Formula  Space group  Functional  Result
Sc3Mn2PtGe3  Amm2, No. 38  r2SCAN  volume 17.2 Å³ per atom
ScCu2Zn9  I41/amd, No. 141  r2SCAN  interband ε2 (0.5 eV) 89; interband ε2 (0.75 eV) 65; interband ε2 (1 eV) 48; interband ε2 (1.25 eV) 35; interband ε2 (1.5 eV) 30; interband ε2 (2 eV) 26
Th11Ru12C18  I-43m, No. 217  r2SCAN  plasma frequency 1.84 eV; rms Fermi velocity 2.33 ×10⁵ m/s; resistivity times mean free path 38.4 ×10⁻¹⁶ Ω m²
TiNbSnC  P63mc, No. 186  r2SCAN  shear modulus 82.3 GPa; Young's modulus 211 GPa; Poisson ratio 0.28; density 7.38 g/cm³; hydrostatic bulk modulus 160 GPa; universal anisotropy index 0.22
Ge2Br3Cl  C2/m, No. 12  HSE06  calculated band gap 2.96 eV
Ba2AgZn3In4  P-4m2, No. 115  r2SCAN  mean Bader charge (Ba) 1.24 e; mean Bader charge (Ag) -0.56 e; mean Bader charge (Zn) -0.34 e; mean Bader charge (In) -0.23 e
WCrB  Pmma, No. 51  r2SCAN  states at the Fermi level 0.39 per eV per atom
Mg2NbVO6  R3, No. 146  r2SCAN+U  mean electron effective mass 8.60 electron masses
LiCaNiF6  P-31c  r2SCAN+U  quadrupole coupling size (Ca) 1.09 MHz; highest NQR line (Ca) 0.235 MHz; field gradient Vzz (Ni) 16.5 ×10²¹ V/m²; field gradient's asymmetry (Ni) 0.00; quadrupole coupling size (Ni) 64.8 MHz; highest NQR line (Ni) 32.4 MHz
SrBi3  Pm-3m, No. 221  r2SCAN+rVV10  mean Bader basin volume (Sr) 19.8 Å³; mean Bader basin volume (Bi) 35.5 Å³
In8GaBi6  R-3, No. 148  r2SCAN+rVV10  states at Fermi level with spin-orbit coupling 0.41 per eV per atom
Ag5F  Cmmm, No. 65  r2SCAN  permittivity at 633 nm (ε1) -6.8; permittivity at 633 nm (ε2) 4.4
CoSc2O4  Fd-3m  r2SCAN+U  volume 11.9 Å³ per atom
Cu2MnHfS4  I-42m, No. 121  r2SCAN  electron density of states mass 2.0 m_e; effective density of conduction states at 300 K 7e+19 per cm³; distance to the next conduction band of its spin 0.09 eV; hole mass 2.7 m_e; hole density of states mass 4.9 m_e; effective density of valence states at 300 K 2.8e+20 per cm³
YAg7F12  P-1  r2SCAN  elastic constant (C44) 13.5 GPa; elastic constant (C55) 14.4 GPa; elastic constant (C66) 8.6 GPa; elastic constant (C14) -4.6 GPa; elastic constant (C15) -2.5 GPa; elastic constant (C16) -1.6 GPa
KTlGeO4  P21/m, No. 11  r2SCAN + spin-orbit coupling  valence spin splitting 0.00 meV; valence spin splitting coefficient α 0.00 eV Å; conduction spin splitting 0.00 meV; conduction spin splitting coefficient α 0.00 eV Å
Cr5Ir6Al  Immm  r2SCAN  resistivity times mean free path along worst axis 32.2 ×10⁻¹⁶ Ω m²
BaCaLa2Se4  P2/m, No. 10  r2SCAN+rVV10  mean Bader charge (Ba) 1.28 e; mean Bader charge (Ca) 1.47 e; mean Bader charge (La) 1.62 e; mean Bader charge (Se) -1.50 e
MgTi3N  Pm-3m  r2SCAN  interband ε2 (0.5 eV) 24; interband ε2 (0.75 eV) 27; interband ε2 (1 eV) 29; interband ε2 (1.25 eV) 31; interband ε2 (1.5 eV) 25; interband ε2 (2 eV) 25
CrPd6Au5  P2/m, No. 10  r2SCAN  net magnetic moment 0.00 μB per atom
ZnNi9O10  P-1  r2SCAN+U  elastic constant (C24) 10.9 GPa; elastic constant (C25) 9.5 GPa; elastic constant (C26) 10.6 GPa; elastic constant (C34) -4.2 GPa; elastic constant (C35) -17.5 GPa; elastic constant (C36) 2.3 GPa
PtTe  P42/mmc, No. 131  r2SCAN+rVV10  absorption of a small sphere in water (400 to 700 nm) 10 μm²/μm³; absorption of a small sphere in water (700 to 1350 nm) 1.2 μm²/μm³
Pt2AgAu4  P1, No. 1  r2SCAN  volume 16.7 Å³ per atom
LiCa2RuO6  P21/c, No. 14  r2SCAN  volume 11.2 Å³ per atom